Simulation summary

Y₂Rh₃GaGe₄ (yttrium rhodium gallium germanide) [P-4m2] | r2SCAN | cell parameter a 4.154 Å | c lattice constant 10.33 Å
HfGeO4 [P4/nbm], (100) surface, 5.1 Å film | PBEsol | calculated bandgap energy 3.40 eV